Calculated properties

Crystal  Symmetry  Method  Remark  Result  measured
Ba2NiPdO5  P21/c  r2SCAN+U  -  maximum on-site magnetic moment 0.87 μ_B; μ_0M_s 0.00 T; energy of the lowest non-ferromagnetic order relative to the ferromagnetic state -9 meV per magnetic atom  -
TaCrRu2  Fm-3m, No. 225  r²SCAN  -  maximum on-site magnetic moment 2.92 μ_B; μ_0M_s 0.00 T; unsigned degree of spin polarisation at E_F 0.00 %; energy of the lowest non-ferromagnetic order relative to the ferromagnetic state -32 meV per magnetic atom  -
MnV2O4  I41/a  r2SCAN+U  -  maximum on-site magnetic moment 4.02 μ_B; μ_0M_s 0.15 T; energy of the lowest non-ferromagnetic order relative to the ferromagnetic state -27 meV per magnetic atom  MnV2O4 (spinel, Fd-3m): saturation moment per atom = 0.3 μB
Cu2TiO4  I4/mmm, No. 139  r²SCAN  -  maximum on-site magnetic moment 0.49 μ_B; μ_0M_s 0.00 T; unsigned degree of spin polarisation at E_F 0.00 %; energy of the lowest non-ferromagnetic order relative to the ferromagnetic state -44 meV per magnetic atom  -
Ta2W2O9  C2/m, No. 12  r2SCAN+U  -  maximum on-site magnetic moment 0.87 μ_B; μ_0M_s 0.00 T; energy of the lowest non-ferromagnetic order relative to the ferromagnetic state -17 meV per magnetic atom  -
spinel tricobalt tetrasulfide  -  r²SCAN  -  maximum on-site magnetic moment 2.00 μ_B; μ_0M_s 0.00 T; energy of the lowest non-ferromagnetic order relative to the ferromagnetic state -128 meV per magnetic atom  -
CuCoO2  P-1, No. 2  r2SCAN+U  -  maximum on-site magnetic moment 2.77 μ_B; μ_0M_s 0.08 T; energy of the lowest non-ferromagnetic order relative to the ferromagnetic state -40 meV per magnetic atom  -
ErNi2ScO5  P-1, No. 2  r2SCAN+U  4f moments left out  maximum on-site magnetic moment 1.67 μ_B; μ_0M_s 0.00 T; energy of the lowest non-ferromagnetic order relative to the ferromagnetic state -79 meV per magnetic atom  -
Ca2Co12P7  P-6, No. 174  r²SCAN  -  maximum on-site magnetic moment 1.36 μ_B; μ_0M_s 0.35 T; unsigned degree of spin polarisation at E_F 45 %; energy of the lowest non-ferromagnetic order relative to the ferromagnetic state 22 meV per magnetic atom  -
Cr2Ti3SiO10  C2, No. 5  HSE  -  maximum on-site magnetic moment 2.40 μ_B; μ_0M_s 0.00 T; energy of the lowest non-ferromagnetic order relative to the ferromagnetic state -7 meV per magnetic atom  -
Fe5Sn7  I4mm, No. 107  r²SCAN  -  maximum on-site magnetic moment 2.64 μ_B; μ_0M_s 0.00 T; unsigned degree of spin polarisation at E_F 0.00 %; energy of the lowest non-ferromagnetic order relative to the ferromagnetic state -10 meV per magnetic atom  -
FeScSb2O6  Pc  r2SCAN+U+rVV10  -  maximum on-site magnetic moment 3.89 μ_B; μ_0M_s 0.00 T; energy of the lowest non-ferromagnetic order relative to the ferromagnetic state -166 meV per magnetic atom  -
Mo3N4  P4/mmm  r²SCAN  -  maximum on-site magnetic moment 0.67 μ_B; μ_0M_s 0.00 T; unsigned degree of spin polarisation at E_F 0.00 %; energy of the lowest non-ferromagnetic order relative to the ferromagnetic state -45 meV per magnetic atom  -
Cu20Fe2O13  C2, No. 5  r2SCAN+U  -  maximum on-site magnetic moment 3.64 μ_B; μ_0M_s 0.00 T; energy of the lowest non-ferromagnetic order relative to the ferromagnetic state -275 meV per magnetic atom  -
SrV3In5  P6/mmm  r²SCAN  -  maximum on-site magnetic moment 2.05 μ_B; μ_0M_s 0.08 T; unsigned degree of spin polarisation at E_F 11 %; energy of the lowest non-ferromagnetic order relative to the ferromagnetic state -95 meV per magnetic atom  -
CsTiTe2  R-3m, No. 166  r²SCAN  -  maximum on-site magnetic moment 0.91 μ_B; μ_0M_s 0.00 T; energy of the lowest non-ferromagnetic order relative to the ferromagnetic state -2 meV per magnetic atom  -
Mn2Ir3Al2  I4/mmm  r²SCAN  -  maximum on-site magnetic moment 3.78 μ_B; μ_0M_s 0.00 T; unsigned degree of spin polarisation at E_F 0.00 %; energy of the lowest non-ferromagnetic order relative to the ferromagnetic state -366 meV per magnetic atom  -
BaCu3O4  P4/mmm, No. 123  r²SCAN  the magnetic order is undecided  maximum on-site magnetic moment 0.57 μ_B; μ_0M_s 0.00 T; energy of the lowest non-ferromagnetic order relative to the ferromagnetic state -32 meV per magnetic atom  -
Be2V(PO4)2  P-3c1  r2SCAN+U  -  maximum on-site magnetic moment 2.37 μ_B; μ_0M_s 0.00 T; energy of the lowest non-ferromagnetic order relative to the ferromagnetic state -2 meV per magnetic atom  -
Bi2IrO6  Pbca, No. 61  r2SCAN+rVV10  the magnetic order is undecided  maximum on-site magnetic moment 0.81 μ_B; μ_0M_s 0.12 T; unsigned degree of spin polarisation at E_F 28 %; energy of the lowest non-ferromagnetic order relative to the ferromagnetic state -6.6 meV per magnetic atom  -
PtTiF4  P-1, No. 2  r2SCAN+U  the magnetic order is undecided  maximum on-site magnetic moment 0.52 μ_B; μ_0M_s 0.02 T; unsigned degree of spin polarisation at E_F 32 %; energy of the lowest non-ferromagnetic order relative to the ferromagnetic state 0.0 meV per magnetic atom  -
Mg3MnScN4  P21/m, No. 11  HSE  -  maximum on-site magnetic moment 1.75 μ_B; μ_0M_s 0.00 T; energy of the lowest non-ferromagnetic order relative to the ferromagnetic state -20 meV per magnetic atom  -
Ca2Fe3O7  P21, No. 4  r²SCAN  -  maximum on-site magnetic moment 3.62 μ_B; μ_0M_s 0.00 T; energy of the lowest non-ferromagnetic order relative to the ferromagnetic state -181 meV per magnetic atom  -
YCo2ScO6  P31m, No. 157  r²SCAN  -  maximum on-site magnetic moment 2.76 μ_B; μ_0M_s 0.07 T; energy of the lowest non-ferromagnetic order relative to the ferromagnetic state -117 meV per magnetic atom  -
TaWFe6  R-3m, No. 166  r²SCAN  -  maximum on-site magnetic moment 2.56 μ_B; μ_0M_s 1.53 T; unsigned degree of spin polarisation at E_F 9 %; energy of the lowest non-ferromagnetic order relative to the ferromagnetic state 7 meV per magnetic atom  -
Fe6In7GaO21  P21/m  r2SCAN+U  -  maximum on-site magnetic moment 3.88 μ_B; μ_0M_s 0.00 T; energy of the lowest non-ferromagnetic order relative to the ferromagnetic state -170 meV per magnetic atom  -
MgNb2N4  P3, No. 143  r2SCAN+rVV10  the magnetic order is undecided  maximum on-site magnetic moment 0.11 μ_B; μ_0M_s 0.01 T; unsigned degree of spin polarisation at E_F 3 %; energy of the lowest non-ferromagnetic order relative to the ferromagnetic state 4 meV per magnetic atom  -
BeO6  I-42d  r²SCAN  -  maximum on-site magnetic moment 0.31 μ_B; μ_0M_s 0.00 T; energy of the lowest non-ferromagnetic order relative to the ferromagnetic state -2 meV per magnetic atom  -
NiScAlS4  Pnma  r2SCAN+rVV10  -  maximum on-site magnetic moment 1.43 μ_B; μ_0M_s 0.00 T; energy of the lowest non-ferromagnetic order relative to the ferromagnetic state -60 meV per magnetic atom  -
CoIr2S5  Pmn21, No. 31  r2SCAN+rVV10  -  maximum on-site magnetic moment 1.72 μ_B; μ_0M_s 0.02 T; unsigned degree of spin polarisation at E_F 4 %; energy of the lowest non-ferromagnetic order relative to the ferromagnetic state -62 meV per magnetic atom  -
Mg2MnSnO6  P-31c  r2SCAN+U+rVV10  -  maximum on-site magnetic moment 2.59 μ_B; μ_0M_s 0.00 T; energy of the lowest non-ferromagnetic order relative to the ferromagnetic state -2 meV per magnetic atom  -
SrCoSc2S6  Cm  r²SCAN  the magnetic order is undecided  maximum on-site magnetic moment 1.01 μ_B; μ_0M_s 0.00 T; unsigned degree of spin polarisation at E_F 0.00 %; energy of the lowest non-ferromagnetic order relative to the ferromagnetic state -2 meV per magnetic atom  -